First-principles data

Bis(ethylcyclopentadienyl)ruthenium adsorbed on a full inhibitor layer of (dimethylamino)dimethyl(3,3,3-trifluoropropyl)silane (bound by SiMe2(C2H4CF3)(NMe2) + H* → SiC5H10F3* + C2H7N; 0.7 per nm²) on methyl-terminated amorphous SiO₂ with residual OH (2.8 Si-CH₃ and 1.4 OH per nm²), a model of SiOCH (1.45 nm² cell) was studied in transition-state theory on rev-vdW-DF2//r2SCAN+rVV10 (remark: not checked against measurements; one patch of a glass that a learned potential made; the slab may have a lower form; with estimated vibrations), where its Arrhenius activation energy for molecular desorption (250 °C) equals 0.56 eV, its log10 of the first-order rate constant for molecular desorption in s⁻¹ at 150 °C equals 11.6 and its log10 of the first-order rate constant for molecular desorption in s⁻¹ at 250 °C equals 12.9.